DFT (r2SCAN) predicts that a regular Al-O bond near the interface of Al2O3 on As-terminated In0.5Ga0.5As(001) (1.0 Å into the amorphous Al2O3 from interface 1, the upper As-terminated (001) face of In0.5Ga0.5As against Al2O3, total charge 0, reaction: Al-O + NH3 → Al-NH2 + H-O) (remark: one path at one site in one model; the bonds that change differ from those named; an end point may not be fully relaxed; not checked against measurements) has a forward barrier of 2.84 eV.